DFT results

[HSE12s] NbPt6Ni2 (space group C2/m), (100) surface, 22.0 Å film (remark: doubtful: it includes the strain energy of another functional's geometry): specific surface energy = 1.77 J/m²
[TM] Ru-Pt compound Ru5Pt3 (space group Cmm2), neutral Pt_{Ru} (next to 6 Pt and 6 Ru), 32-atom simulation cell: electronic density of states near the Fermi level (within about 0.4 eV) = 1.253 states/eV per atom
[r2SCAN] CdZn3O4 (space group I-42m), Ga substituting for Cd, 1 in 4: ΔE_sub = -1.33 eV
[MS-B86bl] Mg6TiO8 (magnesium titanium oxide) (space group Fm-3m), Sb_{Mg}, 1 out of 24: maximum local spin moment = 0.365 Bohr magnetons
[PBEsol] Y-Pt-Cu-Ga compound Y2PtCu4Ga3 (space group P-4m2): electronic density of states near the Fermi level (within about 0.4 eV) = 0.521 states/eV per atom
[PBEsol] SrCaPI (space group R3m), neutral V_{Sr}, 28-atom simulation cell: total magnetic moment per cell = 2 Bohr magnetons, maximum local spin moment = 0.316 Bohr magnetons
[PBEsol] Ba-Y-Ru compound BaY3Ru (space group P6_3/mmc), (10-10) facet, 13.4 Å thick film: theoretical band gap E_g = 0.00 eV
[r2SCAN] Cd3Mg3Se5Te (space group Cm): formation energy = -1.05 eV atom⁻¹
[HSE06] open-framework Si (Si24), Be_{Si} (site 2 of 3), 1.67% Be-doped: theoretical maximum gap around the Fermi energy = 0.446 eV, theoretical electronic gap between occupied and empty levels = 0.000 eV; vs experiment: undoped Si (open-framework Si24, Cmcm): band gap = 1.3 eV (quasidirect)
[r2SCAN] Zr5Te4 (zirconium telluride) (space group I4/m), Y_{Zr} (12-fold site), 1 out of 15: length of lattice vector a = 10.94 Å, c = 3.873 Å, mean distance between the dopant and its 12 nearest neighbours = 3.212 Å, volume change per atom = 1.229 %
[HSE06] Cs2AgAuCl4F2 (space group Fmmm) (remark: doubtful: two programs disagree under PBEsol): theoretical band gap E_g = 2.26 eV
[r2SCAN] MgCd5S2Se4 (space group R3), neutral V_{S} (next to 4 Cd), 24-atom simulation cell: mean outward NN displacement Δr around the defect = -0.359 Å, displacement d_max of the most displaced host atom = 0.674 Å
[r²SCAN+rVV10] Sc-Co-Cu compound Sc5Co4Cu (space group P4/mmm), (110) facet, 4.3 Å thick film: specific surface energy = 1.81 J/m²
[PBEsol] MgSnS2 (space group Pmmm), neutral S interstitial, 24-atom cell, from the pure elements: E_form = 1.25 eV
[r²SCAN+SOC] Zr6In2N (space group Fm-3m), (111) surface, 20.6 Å film: theoretical band gap E_g = 0.00 eV
[r2SCAN] beta-OsP4 (space group P-1): median photon energy of the optical transitions = 4.613 eV
[r²SCAN-L] Sc3Ru2Ir (space group P4/mmm), (110) surface, 9.0 Å film: vacuum work function = 4.06 eV
[r²SCAN+SOC] Sr3Mg2 (space group P4/mmm), (110) surface, 11.8 Å film: electronic density of states near the Fermi level (within about 0.2 eV) = 1.065 states/eV per atom
[r2SCAN] Nb-Ir-Ni compound Nb6IrNi (space group Pm-3): electronic density of states near the Fermi level (within about 0.4 eV) = 0.818 states/eV per atom
[evGW@r²SCAN] Te3SeO8 (space group Pm): theoretical band gap E_g = 5.46 eV
[PBEsol] Mn-Pt-Ni compound Mn2Pt6Ni (space group Fmmm) (remark: not the ground state): longitudinal wave velocity of the polycrystalline aggregate = 4.527 km/s, transverse elastic wave velocity in the polycrystal = 2.276 km/s, elastic Debye temperature θ_D = 315.2 K
[DSH] ScAsO3 (space group R3m), Sn_{As}, 1 out of 7: theoretical maximum gap around the Fermi energy = 3.144 eV, theoretical electronic gap between occupied and empty levels = 2.909 eV, total magnetic moment per cell = 1 Bohr magnetons, maximum local spin moment = 0.444 Bohr magnetons
[optB88-vdW] Rh-Ni-In compound Rh5NiIn6 (space group P2/m), neutral Ni_{In} (next to 6 In, 2 Ni and 6 Rh), 24-atom simulation cell: electronic density of states near the Fermi level (within about 0.4 eV) = 0.534 states/eV per atom
[r2SCAN] V4Co5Sb5 (vanadium cobalt antimonide) (space group I-4), Hf_{V}, 1 out of 8: length of lattice vector a = 9.089 Å, c = 5.783 Å, mean distance between the dopant and its 4 nearest neighbours = 2.552 Å, volume change per atom = 2.035 %
[r2SCAN] ScMnGe (space group P-62m), (10-10) surface, 22.6 Å film (remark: doubtful): vacuum work function = 3.24 eV
[AM05] rhombohedral LaAlO3 (space group R-3c), Pb_{Al}, 25% Pb-doped (remark: doubtful): total magnetic moment per cell = 0.448 Bohr magnetons, maximum local spin moment = 0.078 Bohr magnetons
[PBEsol+SOC] YbMnSb2 (space group P4/nmm), Cd substituting for Sb (8-fold site), 1 in 16 (remark: doubtful; 4f moments left out): total magnetic moment per cell = 0.072 Bohr magnetons, maximum local spin moment = 3.613 Bohr magnetons, max. abs. orbital moment on a single atom = 0.053 Bohr magnetons
[LDA] Li2BaCaP2 (space group P-3m1), (11-20) surface, 4.4 Å film: theoretical band gap E_g = 1.02 eV
[HSE12s] ordered Ta0.25Nb0.75Ru(110) surface (space group P4/mmm), 10.7 Å thick film: electronic density of states near the Fermi level (within about 0.2 eV) = 0.711 states/eV per atom
[vdW-DF3-opt2] Mg3RhCu2In3, (10-10) film, about 13 Å thick (on the ordered crystal's own axes): electronic density of states near the Fermi level (within about 0.2 eV) = 0.386 states/eV per atom
[HSE06] Mn-Co-Ga compound MnCoGa (space group I4mm), (110) facet, 6.3 Å thick film (remark: doubtful): vacuum work function = 4.47 eV
[PET-OMAD-S (machine-learned potential)] ordered Sc0.5In0.5N (space group Pmmm), neutral Li_{i}, 24-atom cell, μ_i = μ_i(pure element): E_form = 1.85 eV